First-principles data

- MnCo₂CSn in P4/mmm, Pd_Co, 1 in every 12 substituted: hybrid DFT (HSE06) (remark: doubtful: it includes the strain energy of another functional's geometry) substitution energy -0.3 eV
- V5W4 in P-3m1, Nb substituting for W (next to 8 V), 1 in 16: DFT (r2SCAN) substitution energy 0.4 eV